Calculated properties

| Formula | Symmetry | Functional | Remark | Na3Ag2F5–Li3Ag2F5 mixing energy (Immm endmembers as reference) [meV/atom] |
|---|---|---|---|---|
| Na2LiAg2F5 | Imm2 | r2SCAN+D3(BJ) | doubtful: it includes the strain energy of another functional's geometry | 6.095 |